compound & space group & system & method & remark & result \\
\hline
Mg6Pd2Al & P-3m1 & - & PET-MAD-S 1.6 (machine-learned potential) & - & elastic constant C44 20.05 GPa; Poisson's ratio (Hill average) 0.332; longitudinal speed of sound in a polycrystal 4.878 km/s; transverse speed of sound in a polycrystal 2.448 km/s; elastic Debye temperature 312.2 K \\
monoclinic Y2PdSn3 & Cm, monoclinic & - & MACE-MPA-0 (machine-learned potential) & - & formation energy -0.70 eV/atom \\
tetragonal NiCu2 & I4/mmm, tetragonal & - & HSE06 hybrid DFT & - & formation energy 0.10 eV/atom \\
orthorhombic Ti2N2O & Fmmm, orthorhombic & - & r2SCAN meta-GGA & - & volume 14.1 Å³/atom \\
monoclinic PbTi2O5 & C2, monoclinic & - & r2SCAN meta-GGA & doubtful & hole mass (harmonic mean over directions) 2.143 m_e \\
2H-ScCuO2 & - & +2.25% shear strain between [0001] and [11-20] & r2SCAN meta-GGA & without LO-TO splitting & highest zone-center phonon 749 cm-1 \\
tetragonal Li2O (lithium oxide) & P42/mnm, tetragonal & +3% biaxial strain in the (001) plane & r2SCAN meta-GGA & - & calculated smallest direct gap 3.824 eV \\
monoclinic Cs2AcLaSe4 & P2/m, monoclinic & - & r2SCAN meta-GGA & - & mean distance from the Cs site to its 6 nearest neighbours 3.677 Å \\
monoclinic Sb2S2Te & Cm, monoclinic & - & rVV10 & - & volume 27.8 Å³/atom \\
monoclinic Pb3SnSe4 & C2/m, monoclinic & - & BEEF-vdW & - & volume 30.4 Å³/atom \\
In4S5Te & C2/m & - & HSE06 hybrid DFT & - & calculated smallest direct gap 0.217 eV \\
tetragonal YAg4Zn2 & I4/mmm, tetragonal & - & HSE06 hybrid DFT & - & calculated band gap 0.00 eV \\